Computed values

1. orthorhombic Ir₃Rh₃Zr₂ (space group Pmmm, #47): DFT (r2SCAN) reflectance at 450 nm 55 %, reflectance at 550 nm 50 %, reflectance at 633 nm 57 %, reflectance at 650 nm 58 %
2. orthorhombic Ga₆Zn₆Y (space group Immm, #71): DFT (r2SCAN) reflectance at 450 nm 77 %, reflectance at 550 nm 76 %, reflectance at 633 nm 77 %, reflectance at 650 nm 77 %